Calculated properties

formula	symmetry	system	theory	remark	result
CdSb (cadmium antimonide)	Pbca, orthorhombic	(001) face, 13.1 Å film	DFT-LDA	doubtful: it includes the strain energy of another functional's geometry	surface energy per unit area 0.40 J m-2
Al7P3SbAs3	P1	-	GGA-PBE	-	enthalpy of formation -0.49 eV/atom